{"formula": "trigonal Pd2Al3", "sg": "P-3m1", "case": "free-standing 0.58 nm diameter [2-1-10] nanowire, 7-atom Al4Pd3 repeat unit, axial transport at 300 K", "xc": "r2SCAN", "remark": "not checked against measurements", "ballistic-limit conductance (chemical potential shift Δμ = -0.2 eV) [G₀]": 2.71, "ballistic-limit conductance (chemical potential shift Δμ = -0.1 eV) [G₀]": 4.63, "ballistic-limit conductance (chemical potential shift Δμ = +0.1 eV) [G₀]": 2.92, "ballistic-limit conductance (chemical potential shift Δμ = +0.2 eV) [G₀]": 3.57}